Pd(111) slab, 17.9 Å film by PBE → density of states within about 0.2 eV of the Fermi level 2.206 states/eV per atom
HfZrSi2, (001) film, about 12 Å thick (on the ordered crystal's own axes) by PBE → density of states within about 0.2 eV of the Fermi level 0.598 states/eV per atom
Fe3Pd(010) slab in Cmmm, 4.2 Å film by PBE → density of states within about 0.2 eV of the Fermi level 0.889 states/eV per atom, spin polarisation near the Fermi level -59.76 %, largest spin moment on one atom 2.831 μB
MoGeSi(100) slab in Pmn21, 5.0 Å film by PBE → density of states within about 0.2 eV of the Fermi level 0.589 states/eV per atom
CoNiGeSi in Pmc21 by revPBE → density of states within about 0.2 eV of the Fermi level 0.345 states/eV per atom
WMo(100) slab in Cmmm, 11.0 Å film by PBEsol → density of states within about 0.2 eV of the Fermi level 0.887 states/eV per atom
BeCo2Si in Fm-3m, (110) surface, 5.6 Å film by PBEsol → density of states within about 0.2 eV of the Fermi level 0.705 states/eV per atom
GeAs in I4mm by WC → density of states within about 0.2 eV of the Fermi level 0.267 states/eV per atom, mean Fermi velocity 13.18 10⁵ m/s
white tin (Sn), (110) face, 6.3 Å film by LDA (remark: doubtful) → density of states within about 0.2 eV of the Fermi level 0.913 states/eV per atom
Si2CGe(11-20) slab in P3m1, 5.2 Å film by PBEsol+D3(BJ) → density of states within about 0.2 eV of the Fermi level 0.428 states/eV per atom
hexagonal close-packed Ag by PBEsol → density of states within about 0.2 eV of the Fermi level 0.290 states/eV per atom, mean Fermi velocity 12.89 10⁵ m/s
Cu2MnSn in Cmcm by r²SCAN → density of states within about 0.2 eV of the Fermi level 0.400 states/eV per atom, spin polarisation near the Fermi level -26.02 %, largest spin moment on one atom 3.757 μB [expt.: Cu2MnSn (Heusler, Fm-3m): ordered moment = 4.1 μB (for Mn)]
FeRh, (110) film, about 11 Å thick, with Zr for the outermost Fe by PBE → density of states within about 0.2 eV of the Fermi level 1.040 states/eV per atom, spin polarisation near the Fermi level -40.14 %, largest spin moment on one atom 3.117 μB
TlGaSeTe in P-3m1, sheet, 2 layers by PBE+D3(BJ) → density of states within about 0.2 eV of the Fermi level 0.115 states/eV per atom
Cu(111) slab, 12.6 Å film by LDA → density of states within about 0.2 eV of the Fermi level 0.302 states/eV per atom
auricupride (AuCu3), (111) face, 4.3 Å film by PBEsol → density of states within about 0.2 eV of the Fermi level 0.309 states/eV per atom